We ran PBEsol on a neutral Ti vacancy (site 1 of 2) in Hf3Ti4TaN8 [R-3m] (32-atom cell, from the pure elements) and found that its ΔEf is 2.61 eV. When a neutral Ir interstitial in Ba2Rh3IrSn4 [P-4m2] (30-atom cell, from the pure elements) is calculated with r2SCAN, the ΔEf is 1.71 eV. We ran SevenNet-l3i5 (machine-learned potential) on a neutral vacant silver site in Ba2SrAg2 [P4/mbm] (30-atom cell, from the pure elements) and found that its ΔEf is 0.69 eV. When a neutral B vacancy (site 1 of 2) in MnCoB2 [Pmc21] (32-atom cell, from the pure elements) is calculated with HSE06 (remark: doubtful: it includes the strain energy of another functional's geometry), the ΔEf is -0.33 eV. We ran OFR2 on a neutral Al interstitial in YGa4Al [Pmma] (48-atom cell, from the pure elements) (remark: doubtful: it includes the strain energy of another functional's geometry) and found that its ΔEf is -0.12 eV. We ran r2SCAN on a neutral vacant tellurium site (4-fold site) in Sc4AsTe4 [C2/m] (27-atom cell, from the pure elements) and found that its ΔEf is 3.48 eV. We ran r2SCAN on a neutral vacant sulfur site (3-fold site) in AuSbOS [P2_1] (32-atom cell, from the pure elements) and found that its ΔEf is 0.99 eV. When a neutral vacant lead site (site 1 of 4) in Pb7SnS8 [P4/mmm] (32-atom cell, from the pure elements) is calculated with BEEF-vdW (remark: doubtful: a reported test of magnetic order or of stability may not show what is said of it), the ΔEf is 2.49 eV.